According to r2SCAN+rVV10, monolayer WS2 on Al(111) has a unrelaxed work of separation of 0.371 J/m², a spacing of 3.359 Å, a work function of the contact of 4.156 eV and a change of vacuum level on adding the sheet of 0.213 eV. At the r2SCAN+rVV10 level, the TaC(100)–1L WS2 interface shows a unrelaxed work of separation of 0.683 J/m², a spacing of 2.995 Å, a work function of the contact of 3.638 eV and a change of vacuum level on adding the sheet of 0.433 eV. According to r2SCAN+rVV10, monolayer PdSe2 on PtTe2 has a unrelaxed work of separation of 0.302 J/m², a spacing of 3.159 Å, a work function of the contact of 4.399 eV and a change of vacuum level on adding the sheet of 0.136 eV. At the r2SCAN+rVV10 level, the HfSiS–1L arsenene interface shows a unrelaxed work of separation of 0.257 J/m², a spacing of 3.374 Å, a work function of the contact of 4.734 eV and a change of vacuum level on adding the sheet of 0.055 eV. At the r2SCAN+rVV10 level, the Pd(100)–1L TiS3 interface shows a unrelaxed work of separation of 1.553 J/m², a spacing of 2.115 Å, a work function of the contact of 5.164 eV and a change of vacuum level on adding the sheet of -0.133 eV. At the r2SCAN+rVV10 level, the As(01-12)–1L MoS2 interface shows a unrelaxed work of separation of 0.389 J/m², a spacing of 3.219 Å, a work function of the contact of 4.591 eV and a change of vacuum level on adding the sheet of 0.023 eV. According to r2SCAN+rVV10, the Pt(110)–1L α-In2Se3 (octahedral In down) interface has a unrelaxed work of separation of 1.681 J/m², a spacing of 2.118 Å, a work function of the contact of 5.310 eV and a change of vacuum level on adding the sheet of -1.279 eV. At the r2SCAN+rVV10 level, the Ta(110)–1L MoTe2 interface shows a unrelaxed work of separation of 1.578 J/m², a spacing of 2.601 Å, a work function of the contact of 4.941 eV and a change of vacuum level on adding the sheet of -0.638 eV.